Calculated properties

At the DFT-HSE06 level, Hf2Ni3LaCsTe6 (#157) shows a calculated band gap of 1.4 eV.
According to DFT-HSE06, HfPt3O8 (#10) has a calculated band gap of 2.8 eV.